Task: estimate the linear response in r2SCAN result for SrLaGa3 (Cmcm).
Answer: λep 0.51

Q: What does DFT (r2SCAN) give for NbRh7 (Fm-3m)?
A: The calculated density is 11.97 g/cc, the energy above the convex hull of competing phases is 31 meV/atom, the cohesive energy is 5.80 eV atom⁻¹ and the DOS(EF) is 0.97 per eV per atom.

Q: What does r2SCAN+rVV10 give for lithium zinc tungsten oxide (Li2Zn2W2O9) (P-3c1)?
A: The mean atomic volume is 11 A^3/atom.

Task: estimate the r2SCAN+U result for Ni2V4O9 (Cc) (remark: the magnetic order is undecided).
Answer: largest atomic magnetic moment 1.65 μB, spontaneous magnetization 0.16 T and ferromagnetic stabilization energy relative to the lowest competing magnetic order -22 meV per magnetic atom

Q: What does r2SCAN, harmonic give for CuLaOSe (P4/nmm) (element: Cu)?
A: The square root of the one-axis MSD of copper atoms at 298 K calculated with the r²SCAN functional is 0.156 Å.

Task: estimate the DFT (r2SCAN) result for molybdenum copper silicide (MoCu4Si3) (P4/mmm).
Answer: vF (rms) 5.55 10⁵ m/s, plasma frequency for light polarized along a 4.82 eV, ħω_p,b 4.82 eV and plasma frequency for light polarized along c 4.56 eV

Q: What does HSE06 with spin-orbit coupling where it matters, at 300 K give for InGeSe3 (P-31m)?
A: The HSE06 hole DOS mass is 3.04 m₀.

Task: estimate the G0W0@r2SCAN (with r2SCAN's spin-orbit coupling added) result for Na2Se2O7 (P-1).
Answer: theoretical spin-orbit-corrected G0W0 minimum direct gap 6.95 eV and theoretical difference between the direct and fundamental band gaps (G0W0+SOC) 0.10 eV